With r2SCAN-L, we obtain for monoclinic Mg₂Cd₄Se₅Te (space group Cm) (remark: doubtful: it includes the strain energy of another functional's geometry) an energy of formation of -0.9 eV/atom.